Simulation summary

Formula & Space group & Theory & Result \\
\hline
double perovskite Sr₂DyRuO₆ & - & r2SCAN & mean atomic spin moment of ruthenium including its induced spin density 2.91 Bohr magnetons \\
C₆H₁₇Ag₂N₃O₅S₂ & P2₁ & r2SCAN+rVV10 & closest O–H contact distance 0.98 Å; closest N–H contact distance 1.02 Å; closest C–H contact distance 1.09 Å; closest C–O contact distance 1.25 Å; closest C–S contact distance 1.83 Å; closest Ag–N contact distance 2.32 Å \\